Calculated properties

rhombohedral BiAlO3, substitutional vanadium on the aluminum site, 25% V; r2SCAN meta-GGA; cell parameter a: 5.425 Å; c-axis lattice parameter: 13.46 Å; average distance from the impurity site to the 6 nearest atoms: 2.008 Å; relative change in volume per atom: 2.770 %
Ca-Y-Ag compound CaY2Ag6 (P6/mmm), Y_Ag^{0} defect, 27-atom cell, from the pure elements; r2SCAN+D3(BJ)-ATM; E_f: 1.04 eV
Ca4PBr5 (C2/m), (010)-oriented surface, 6.2 Å film; DFT-LDA; conduction band minimum below the vacuum level: 3.29 eV
K2Hg2AsSb (P3m1), (11-20)-oriented surface, 4.7 Å film; PET-OMat-S (machine-learned potential); surface energy per unit area: 0.22 J/m²